First-principles data

According to DFT-r2SCAN, hexagonal Dy₃CuSiSe₇ (#173) has an elastic shear modulus of 29.7 GPa, a Young's modulus E of 76.7 GPa, a Poisson's ratio σ of 0.29, a crystallographic density D_x of 6.82 g cm⁻³, a K of 59.4 GPa and a Ranganathan–Ostoja-Starzewski anisotropy index of 0.69. As measured, it has a density of 6.689 g/cm³ (hexagonal, calculated from X-ray cell).
According to r2SCAN+rVV10, orthorhombic InGaSe₃ (#36) has a pressure derivative of the band gap of -28.5 meV/GPa, a computed bandgap volume deformation potential α_V of 0.88 eV and a K of 30.7 GPa.
According to DFT-r2SCAN, Co2NiGa8 (Cmmm) has a formation energy of -0.17 eV/atom.
At the r2SCAN + SOC level, orthorhombic CdAs₂ (#33) shows a spin splitting ΔE_VB of 0.00 meV and a conduction band spin-splitting energy of 0.00 meV.
According to r2SCAN + SOC, orthorhombic CaZnOSe (#36) has a spin splitting ΔE_VB of 0.00 meV, a spin-splitting parameter α of the valence band of 0.11 eV Å, a conduction band spin-splitting energy of 0.00 meV and a linear spin-splitting coefficient of the conduction band of 0.06 eV Å.
According to DFT-HSE06, tetragonal Na₂GaAlO₄ (#82) has a computed E_g (direct) of 5.42 eV and a computed band gap including spin-orbit coupling of 5.28 eV.
According to DFT-HSE06, monoclinic Ba₂PtSn (#11) has a computed band gap including spin-orbit coupling of 0.00 eV.
At the DFT-r2SCAN level, monoclinic PdAs₂ (#15) shows an electron density-of-states effective mass of 0.79 m_e, a conduction band effective density of states N_c at 300 K of 1.8e+19 per cm³, an energy separation to the next conduction band of 0.25 eV, a hole mass of 0.39 m_e, a density of states effective mass of holes of 1.1 m_e and an effective density of states in the valence band at 300 K of 3.1e+19 per cm³.
According to DFT-r2SCAN, the 119Sn Mössbauer spectrum of orthorhombic NiSn₄ (#68) has an isomer shift (IS) at the Sn site relative to CaSnO₃ or SnO₂ of 2.43 mm/s, a Sn quadrupole splitting of -0.73 mm/s, an EFG V_zz (Sn) of 7.97 ×10²¹ V/m² and an asymmetry parameter η of the Sn EFG tensor of 0.84.
According to DFT-HSE06, tetragonal Ba₂NbS₄ (#139) has a magnitude of the largest Nb magnetic moment within atomic spheres of 0.35 Bohr magnetons.
At the DFT-r2SCAN level, tetragonal Ca₂Pd₃AgSn₄ (#115) shows a position of the reflectivity dip of 410 nm and a reflectance at the local minimum of the reflection spectrum of 27 %.
According to r2SCAN+rVV10, tetragonal BiAlSCl₄ (#82) has an energy separation between the two highest valence bands of 0.00 eV.
At the DFT-r2SCAN level, Zr6MnTe2 (P-62m) shows a small-sphere absorption in water over the 400–700 nm range of 14 μm²/μm³ and a small-sphere absorption in water over the 700–1350 nm range of 4.4 μm²/μm³.
At the r2SCAN+rVV10 level, NaAgCaBr4 (Imma) shows an electron density-of-states effective mass of 0.33 m_e, a conduction band effective density of states N_c at 300 K of 4.9e+18 per cm³, an energy separation to the next conduction band of 0.99 eV, a hole mass of 2.1 m_e, a density of states effective mass of holes of 2.6 m_e and an effective density of states in the valence band at 300 K of 1.1e+20 per cm³.
At the DFT-r2SCAN level, hexagonal Lu₂O₃ shows an average Bader charge of Lu of 2.17 e and an average Bader charge of O of -1.45 e.
According to r2SCAN+rVV10, monoclinic RbNaPuS₃ (#11) has an onset of opposite-spin states below the top of the valence band of 0.59 eV and an E_CBM(opposite spin) − E_CBM of 1.29 eV.
According to r2SCAN+rVV10, the 119Sn Mössbauer spectrum of Rb3Bi3SnS8 (R-3m) has an isomer shift (IS) at the Sn site relative to CaSnO₃ or SnO₂ of 1.07 mm/s, a Sn quadrupole splitting of -0.10 mm/s, an EFG V_zz (Sn) of 1.24 ×10²¹ V/m² and an asymmetry parameter η of the Sn EFG tensor of 0.00.
According to r2SCAN+U shifted to the HSE06 gap, Sr7CaMn3Ti5O24 (Cm) has a refractive index for 589 nm light polarised parallel to the c-axis of 2.44, a refractive index for 589 nm light polarised parallel to the b-axis of 2.52 and an index of refraction along a at a wavelength of 589 nm of 2.53.
At the DFT-r2SCAN level, rhombohedral Cu₃Mn₃S₈ (#166) shows a number of electrons in occupied 3d states per Cu atom of 9.5, a band center ε_3d − E_F of occupied Cu states of -2.85 eV, a number of electrons in occupied 3d states per Mn atom of 5.3, a band center ε_3d − E_F of occupied Mn states of -3.81 eV, a number of electrons in occupied 3p states per S atom of 4.7 and a band center ε_3p − E_F of occupied S states of -3.86 eV.
According to DFT-r2SCAN, monoclinic Hf₄Ru₂In₅ (#10) has a number of electrons in occupied 5d states per Hf atom of 3.0, a band center ε_5d − E_F of occupied Hf states of -2.36 eV, a number of electrons in occupied 4d states per Ru atom of 7.3, a band center ε_4d − E_F of occupied Ru states of -2.63 eV, a number of electrons in occupied 5s states per In atom of 1.1 and a band center ε_5s − E_F of occupied In states of -5.85 eV.
At the DFT-r2SCAN level, PdAu6Zn2 (C2/m) shows an average interband ε₂ between 800 and 2500 nm of 28.
According to DFT-r2SCAN, rhombohedral Sr₆BiAl(BO₃)₆ (#148) has a number of electrons in occupied 6s states per Bi atom of 1.9, a bismuth 6s band centre (filled states only, valence band top at zero) of -7.92 eV, a number of electrons in occupied 6p states per Bi atom of 1.2, a bismuth 6p band centre (filled states only, valence band top at zero) of -4.39 eV, a number of electrons in occupied 3p states per Al atom of 0.8 and an aluminum 3p band centre (filled states only, valence band top at zero) of -5.38 eV.
At the DFT-r2SCAN level, rhombohedral SrLa₃Rh₈ (#160) shows a Re ε_r at 633 nm wavelength of -10 and an imaginary relative permittivity (2nk) at 633 nm of 22.
At the DFT-r2SCAN level, monoclinic Ca₃Ag₃Ga (#12) shows an average volume per atom of 25.1 Å³ per atom.